Simulation summary

amorphous Ga-Zn oxide (Ga:Zn = 1:2), Zn atom (bonded to 2 O and 1 H; to 4 O without the defect; 1.32 Å from the defect) at an O vacancy holding one H (charge -1; as H on metal; the missing O was bonded to 1 Ga and 3 Zn; nearest metals Zn at 1.3 Å, Ga at 1.7 Å, Zn at 2.0 Å, Zn at 2.1 Å and Zn at 3.2 Å) by HSE06 on r2SCAN geometries (remark: such values missed their lab check; a learned potential made the glass; it may ionize in a larger cell; metals trap two of the electrons, and in HSE06 such forms are almost never as stable as charge +1) -> C_Q(⁶⁷Zn) 14.1 MHz
a-In-Ga-O (cation ratio In:Ga = 1:5), In atom (neighbours O at 2.16, 2.17, 2.22 and 2.23 Å; nearest metal Ga at 3.14 Å; 4.79 Å from the defect) with the most spin in its sphere at an O vacancy holding one H (charge 0; as H on metal; the missing O was bonded to 1 In and 2 Ga; nearest metals Ga at 1.9 Å, In at 2.2 Å, Ga at 2.3 Å, Ga at 3.1 Å and Ga at 3.5 Å) by r²SCAN (remark: a learned potential made the glass; this form is never the stable one in HSE06) -> site-projected s spin magnetisation (PAW sphere) 0.121 electrons, p-orbital spin population in the atom's PAW sphere 0.073 electrons, l = 2 spin population in the atom's PAW augmentation sphere 0.007 electrons
an intermediate of the gas-phase ligand exchange NiCp(NO) + Al(CH3)3 → Ni(CH3)(NO) + Al(CH3)2Cp, singlet, with both the old and the new bonds by ωB97M-V//ωB97X-D3(BJ) (remark: not checked against measurements; spin-contaminated) -> ΔH_298 with respect to the isolated reactants -0.4 kJ/mol
AlN, B–Si complex (B_Al–Si_Al), charge 0, spin 1/2, about C1 symmetry, nucleus: Al with 4 N at 1.88 to 1.95 Å, 3.21 Å from the atom with the most spin by HSE (remark: the isotropic part lacks core polarization) -> smallest-magnitude principal component of A(²⁷Al) 85.0 MHz, intermediate-magnitude principal value of the ²⁷Al hyperfine tensor 85.1 MHz, largest-magnitude principal value of the ²⁷Al hyperfine tensor 94.5 MHz
vacuum-separated Hf0.5Zr0.5O2 (001) slab containing 6 cation layers and constructed from the monoclinic structure (space group P21/c), Hf and Zr in alternate planes, 2×1 cell, bare, doped with 1 Ca for Hf and 1 O vacancy per 53 Å² cell, dopants in the outermost cation layer at the face with the lower vacuum level before doping by r2SCAN on r2SCAN+rVV10 geometries (remark: not checked against measurements) -> solution energy per Ca from rock-salt (B1) CaO, precipitating monoclinic HfO2 -0.826 eV per Ca, doping-induced shift in the vacuum-level offset (high-E_vac side minus low-E_vac side, as assigned before doping) 0.96 eV
thermal ALD of Ru films on a Ru(10-11) substrate by alternating pulses of Ru(η4-C4H6)(η6-C6H5Et) and CH3OH, doses: 10 Pa for 2 s then 100 Pa for 10 s, with 5 s purges, PhEt: ethylbenzene by a mean-field microkinetic model on RPBE//rev-vdW-DF2 (worse than guessing on published processes) (remark: this model missed its lab check; the precursor already loosens a ligand as it lands; the model has no sink for the precursor's carbon, so any that stays limits growth; no growth of Ru, with solid C favoured; that may be false, as this functional puts deposition too far uphill) -> net GPC (Ru, 100 °C) 0.00 atoms/nm², net GPC (Ru, 200 °C) 0.00 atoms/nm², net GPC (Ru, 300 °C) 0.00 atoms/nm², net GPC (Ru, 400 °C) 0.00 atoms/nm²
HF-mediated In–As bond scission in the InAs model cluster In(OH)2(H2O)-AsH2 in water, 4 further explicit waters, etchant at 1 mol/L, a path on which the metal first binds the new group by LC-ωPBE-D3(BJ)/SMD//B3LYP-D4 (remark: this method missed its lab check; the change with temperature is unreliable; the metal has fewer neighbors than in many solids, so may react far more easily than its film; the metal may hold too few waters; ωB97M-V's barriers on metals are below measured ones) -> log10 of the pseudo-first-order Eyring rate constant per bond in s⁻¹ at 80 °C and 1 mol/L etchant 0.0
a-In-Ga-O (cation ratio In:Ga = 1:1), In atom (bonded to 6 O at 2.07 to 2.33 Å), defect-free, quenched sample 7 by LAK on r2SCAN geometries (remark: such values missed their lab check, which had only other elements; a learned potential made the glass) -> ¹¹⁵In nuclear quadrupole coupling constant (C_Q) 132 MHz
alpha-Al2O3 (R-3c), Se on O's site, charge +4, Se relaxed off the site, like an interstitial beside a vacancy by r2SCAN + T-matrix (remark: not checked against measurements; the defect's scattering is probably a little low; a charged defect's resonance can depend on the cell's size) -> lowest-lying phonon scattering resonance frequency, phase-shift derived, sharp or broad 3.4 THz
gas-phase abstraction by CH3 from Zr(N(CH3)2)4, giving Zr(CH3NCH2)(N(CH3)2)3 + CH4 by ωB97X-D3(BJ) -> Zr Hirshfeld charge (first product) 0.63 e, newly formed C–H bond distance in product 2 1.10 Å, Mayer bond order of the new C-H bond in the second product 1.00, Hirshfeld charge of the carbon atom in the second product -0.17 e
rutile (TiO2), Tc dopant on a Ti site (Tc_Ti), net spin 3 μB at charge -2 and 4 μB at charge -3 by HSE (remark: depends on the cell's size; such values missed their lab check) -> energy of the effective phonon mode at charge -2, 1D configuration coordinate for the -2/-3 transition 35 meV, energy released on relaxing charge state -3 from the equilibrium geometry of charge state -2 to its own 0.52 eV, S (q = -3, from the q = -2 geometry) 11, energy of the effective phonon mode at charge -3, 1D configuration coordinate for the -2/-3 transition 32 meV
a-Ga-Zn-O (cation ratio Ga:Zn = 2:1), Ga atom (with a share of the trapped electrons; neighbours O at 1.84, 1.92 and 1.99 Å; nearest metal Ga at 2.52 Å; 3.95 Å from the defect) at interstitial H (charge -1; as a hydroxyl; nearest metals Ga at 2.4 Å, Ga at 2.5 Å, Ga at 2.6 Å, Ga at 2.8 Å and Zn at 3.0 Å) by r²SCAN (remark: not checked against measurements; a learned potential made the glass; metals trap two of the electrons; includes a lasting rearrangement of the glass; without the cell's charged background, about 0.2 eV higher per unit of positive charge; with the core hole its sign may differ) -> Ga 1s XPS binding energy shift (initial-state approximation) referenced to the mean of all Ga sites in the defect-free film 0.10 eV, Ga 1s BE shift (initial state only, same atom, defective minus pristine) 0.27 eV